{"formula": "ZrN", "sg": "Fm-3m", "case": "under uniaxial tension along [210], all other stress components relaxed", "xc": "DFT-r2SCAN", "volume change at 1% tensile strain [%]": 0.5, "volume change at 2.5% tensile strain [%]": 1.3, "volume change at 5% tensile strain [%]": 2.6, "volume change at 7.5% tensile strain [%]": 3.9, "volume change at 10% tensile strain [%]": 5.3, "volume change at 12.5% tensile strain [%]": 6.7}
{"formula": "gaseous Hf(OMe)4(PMe3)", "case": "name: tetramethoxo(trimethylphosphine)hafnium", "xc": "G0W0@ωB97X-D3(BJ)//ωB97X-D3(BJ)", "remark": "not checked against measurements", "IE of occupied level 19, numbered from the top with degenerate levels merged [eV]": 22.6, "IE of occupied level 20, numbered from the top with degenerate levels merged [eV]": 24.4, "IE of occupied level 21, numbered from the top with degenerate levels merged [eV]": 29.3}
{"formula": "HfO2(001) (monoclinic, clean surface)", "case": "F atom (bonded to S; one of 5 alike) of intact adsorbed SF6, θ = 0.95 nm⁻²", "xc": "HSE06 ΔSCF on r2SCAN+rVV10 geometries", "remark": "its lab check passed, but had no case like this; the surface is metastable, as it has a lower form; less sure, as electrons probably drifted into a level that the hole pulls down", "F 1s BE (vs. E_vac of the adsorbate-free surface, one-point calibration to experiment) [eV]": 694.64}
{"formula": "product complex (PC) for the ligand exchange NbHF4(g) + AlH3(g) → NbH2F3(g) + AlH2F(g)", "case": "multiplicity: singlet", "xc": "ωB97X-D3(BJ)", "entropy minus the summed entropies of the isolated reactants, all at 1 bar and 298 K [J/(mol K)]": -139.6, "additional inter-reactant Nb–Al bond distance [angstrom]": 2.90, "Mayer bond order of the additional Nb–Al bond between the two reactants": 0.28, "additional inter-reactant Nb–H bond distance [angstrom]": 1.87, "Mayer bond order of the additional Nb–H bond between the two reactants": 0.54, "additional inter-reactant F–Al bond distance [angstrom]": 1.77}
{"formula": "SiO2 with an underlying Si3N4 layer", "case": "Si atom (bonded to 4 O at 1.62 to 1.64 Å; 2.8 Å from the defect's centre; 3.7 Å into the amorphous SiO2 from the other interface) at an O vacancy (charge +2; 5.1 Å into the amorphous SiO2 from the interface) in a stack", "xc": "r2SCAN ΔSCF on HSE06 geometries", "remark": "atoms' shifts narrowly missed their lab check; one small model of the interface; the frozen core made Si's shifts 12% too large in test molecules", "Si 2p chemical shift relative to the same atom in the absence of the defect [eV]": 1.16}
{"formula": "near-interfacial O_i defect in an a-Al2O3/a-In3GaZn2O8 stack", "case": "located 3.4 Å from interface 2 within a-In3GaZn2O8, at q = 0 bonded to 1 In + 1 O + 1 Zn, at q = -2 bonded to 1 In + 2 Zn", "xc": "DFT-r2SCAN", "remark": "one site in one model; the defect moves or rebonds away from this site; not converged with the cell's size; its depth differs with its charge; the same calculation in HSE06 missed its lab check", "effective correlation energy U (negative for negative-U behavior), charge state -1 [eV]": -0.87}
{"formula": "third intermediate in the aqueous cleavage of the Si-O bond of Si(OH)F2-OSi(OH)3 (a cluster model of SiO2) by HO2⁻ (keeping its O-O bond)", "case": "3 further explicit waters, etchant at 1 mol/L, associative path; at this point: adduct", "xc": "B3LYP-D4/C-PCM", "r(Si–O_leaving) [angstrom]": 1.929}
{"formula": "aqueous cleavage of the Si-N bond of SiCl(OH)2-NHSiH3 (a cluster model of nitride with leftover Cl) by HF with H3PO4", "case": "associative mechanism, 3 additional explicit waters, preformed etchant complex at 1 mol/L", "xc": "ωB97M-V/SMD//B3LYP-D4", "remark": "this method missed its lab check; the change with temperature is unreliable; ωB97M-V's Si-N barriers are far below those from measured etch rates", "effective activation Gibbs energy at 80 °C (maximum rise above the lowest preceding minimum, reactants included) [kJ mol⁻¹]": 58.7, "log10 of the Eyring rate constant per bond (s⁻¹) at 80 °C and 1 M preassociated etchant": 4.2, "effective activation Gibbs energy at 160 °C (maximum rise above the lowest preceding minimum, reactants included) [kJ mol⁻¹]": 75.0, "log10 of the Eyring rate constant per bond (s⁻¹) at 160 °C and 1 M preassociated etchant": 3.9}
{"formula": "(10-10) LaCl3", "case": "reaction La* + 3 Cl* + 2 HCOOH(g) → La vacancy + LaCl(HCOO)2(g) + 2 HCl(g) at a top La atom (originally bonded to 8 Cl), A = 1.96 nm² per surface cell", "xc": "rev-vdW-DF2//r2SCAN+rVV10", "remark": "r2SCAN+rVV10 missed its lab check on which materials etch", "overall ΔE per removed atom [eV]": 4.14}
{"formula": "near-interface V_O–N defect in an a-HfO2/ML WS2 stack", "case": "within non-crystalline HfO2, 1.1 Å from interface no. 1", "xc": "HISS", "remark": "one site in one model; the defect moves or rebonds away from this site; a lower structure may be missing; not checked against measurements", "energy released on binding a free N atom, with the defect in charge state +2 both before and after [eV]": 1.18, "Eb (>0 bound, free N atom reference) with EF at the VBM of ML WS2 [eV]": 1.59, "Eb relative to an isolated N atom (positive if bound), EF at midgap of monolayer WS2 [eV]": 1.90, "N binding energy vs. the free atom, positive when bound, EF at the 1L-WS2 CBM [eV]": 3.66}
{"formula": "a single B adatom on Ta(110)", "xc": "DFT-PBEsol", "remark": "not checked against measurements", "adsorption energy relative to the free atom (negative = bound) [eV]": -6.852}
{"formula": "diamond-cubic Ge", "sg": "Fd-3m", "case": "Al on Ge's site next to interstitial H, at the measured lattice, charge 0, Cs symmetry, local vibrational mode: the 5th highest of 5, a bend or wag of H across its bonds to Ge and Al", "xc": "DFT-r2SCAN", "remark": "the cell may be too small", "mode frequency (harmonic) [cm⁻¹]": 336}
{"formula": "gaseous Sn(NH2)2", "case": "name: diamidotin", "xc": "G0W0@ωB97X-D3(BJ)//ωB97X-D3(BJ)", "remark": "not checked against measurements", "IE of occupied level 2, numbered from the top with degenerate levels merged [eV]": 9.2, "IE of occupied level 3, numbered from the top with degenerate levels merged [eV]": 10.0, "IE of occupied level 4, numbered from the top with degenerate levels merged [eV]": 12.7, "IE of occupied level 5, numbered from the top with degenerate levels merged [eV]": 15.8, "IE of occupied level 6, numbered from the top with degenerate levels merged [eV]": 16.0, "IE of occupied level 7, numbered from the top with degenerate levels merged [eV]": 16.2}
{"formula": "cubic Dy2O3", "case": "Sr replacing Dy, 8a site, CN = 6 (O), d_avg = 2.28 Å", "xc": "r2SCAN with HSE06 band edges + a polaron self-interaction correction", "remark": "a charge may not be stable; such peaks were too low in GaN; this method missed its lab check on levels", "emission maximum assuming radiative electron capture by a center of charge 0 [eV]": 3.47}
{"formula": "amorphous SiO2 film with Ru(0001) top and bottom electrodes and 1.1 × 10¹⁴ cm⁻² of extra oxygen", "case": "O atom (bonded to 1 Si at 1.60 Å and 1 Ti at 1.82 Å with an angle of 155°; bonded to the added Ti; 3.8 Å into the amorphous SiO2 from the electrode's outer plane) at Ti on Si's site (2.6 Å into the amorphous SiO2 from the electrode's outer plane) in a stack", "xc": "PBEsol ΔSCF on r2SCAN geometries", "remark": "atoms' shifts narrowly missed their lab check; one small model of the interface; the oxide's binding energies are probably too high", "O 1s CEBE (zero at EF, scale calibrated to one measured line) [eV]": 530.84}
{"formula": "fluorine-terminated anatase TiO2(101) (5.2 terminal F/nm², 5.2 bridging F/nm²)", "case": "Si atom (in H2ISi; bonded to 2 H and I, and to F of the surface) of reacted SiH2I2 (split into FH2ISi (with F from the slab, with no bond to the surface) and I (on Ti)), θ = 0.86 nm⁻²", "xc": "r2SCAN ΔSCF on r2SCAN+rVV10 geometries", "remark": "its lab check passed, but had no case like this; other products may be lower", "Si 2p3/2 BE (vs. E_vac of the adsorbate-free surface, one-point calibration to experiment) [eV]": 108.09}
{"formula": "amorphous indium gallium zinc oxide with an atomic ratio of In:Ga:Zn = 2:3:1", "case": "O atom (bonded to 1 In and 2 Ga; 3.31 Å from the defect) (the lower in coupling of 2 such) at interstitial H (charge -1; as a hydroxyl; nearest metals Ga at 2.4 Å, Ga at 2.5 Å, In at 2.6 Å, Ga at 2.8 Å and In at 3.2 Å)", "xc": "HSE06 on r2SCAN geometries", "remark": "such values missed their lab check; a learned potential made the glass; the structure isn't a minimum in HSE06; metals trap two of the electrons, and in HSE06 such forms are almost never as stable as charge +1", "¹⁷O quadrupolar coupling constant C_Q [MHz]": 5.38}
{"formula": "Al(CH3CH(CH2)CH3)I2 adsorbed on Al/Cu-terminated η2-CuAl(001) (axes b < c < a)", "xc": "detailed balance with unit sticking on RPBE//rev-vdW-DF2", "remark": "the same calculation in rev-vdW-DF2 missed its lab check on binding energies", "desorption rate constant at 200 °C, log10(k/s⁻¹)": 6.7, "desorption rate constant at 300 °C, log10(k/s⁻¹)": 8.6, "desorption rate constant at 400 °C, log10(k/s⁻¹)": 10.0}
{"formula": "rearranged m-ZrO2(001) slab with HF adsorbed on the bare surface at an areal density of 11.2 nm⁻²", "case": "removal of one surface atom as H2O(g), A = 1.07 nm² per surface cell", "xc": "HSE06//r2SCAN+rVV10", "remark": "not checked against measurements; a rebuilt layer, which a real surface needn't reach; an upper bound", "lowest removal energy found among the sites, with any ligands supplied by the surface [eV]": 0.59}
{"formula": "(101) surface of α-cristobalite SiO2 with 4.9 Q³ silanols/nm²", "case": "band of the bend of OH bonded to Si and Zr (one mode per cell) at the reacting site after the step Zr-O-H* + HfCl4 → Zr-O-HfCl3* + HCl (earlier: ZrCl4 binds at O-H and loses Cl as HCl, then H2O replaces the grafted group's Cl with OH, releasing HCl (three times)), A_cell = 1.6 nm²", "xc": "r2SCAN+rVV10", "remark": "such values missed their lab check in r2SCAN+rVV10; the product may have lower forms", "harmonic normal-mode frequency [cm⁻¹]": 1099}
{"formula": "H–I bond scission in adsorbed HI to give adatoms on bromine-precovered Mo(110) (6.2 Br atoms/nm²)", "case": "lateral cell area: 1.12 nm²", "xc": "optB88-vdW//rev-vdW-DF2", "remark": "not checked against measurements", "energy of reaction with all species adsorbed separately [eV]": -2.18}
{"formula": "the reaction cyclo[CCH2CH2CHCHCH2CH2CH]* → cyclo[CCH2CH2CHCHCH2CHCH]* + H* on Rh(100)", "xc": "harmonic transition-state theory on r2SCAN+rVV10//rev-vdW-DF2", "remark": "the same calculation in rev-vdW-DF2 missed its lab check on barriers", "log10 of the rate constant of the forward reaction in s⁻¹ at 200 °C": 13.0, "log10 of the rate constant of the forward reaction in s⁻¹ at 300 °C": 13.1, "log10 of the rate constant of the forward reaction in s⁻¹ at 400 °C": 13.1, "log10 of the backward rate constant in site⁻¹ s⁻¹ at 300 °C and unit coverages": 6.1}
{"formula": "amorphous In-Ga-Zn oxide (In:Ga:Zn = 5:1:6)", "case": "O atom (bonded to 2 In, 1 Ga and 1 Zn; to 3 In and 1 Zn without the defect; 2.38 Å from the defect) at an O vacancy holding two H (charge +2; as one H on metal and a hydroxyl; the missing O was bonded to 2 In and 1 Ga; nearest metals Ga at 1.8 Å, In at 2.3 Å, In at 2.4 Å, Zn at 3.4 Å and Zn at 3.7 Å)", "xc": "DFT-r2SCAN", "remark": "such values missed their lab check; a learned potential made the glass", "¹⁷O quadrupolar coupling constant C_Q [MHz]": -2.71, "quadrupole asymmetry parameter η": 0.40}
{"formula": "Co/Si-terminated CoSi2(110) with adsorbed CH2CNH", "xc": "rev-vdW-DF2", "remark": "this method missed its lab check on binding energies", "free energy of adsorption with harmonic vibrational contributions at 200 °C and 10 Pa [eV]": -0.98, "free energy of adsorption with harmonic vibrational contributions at 300 °C and 10 Pa [eV]": -0.69, "free energy of adsorption with harmonic vibrational contributions at 400 °C and 10 Pa [eV]": -0.41}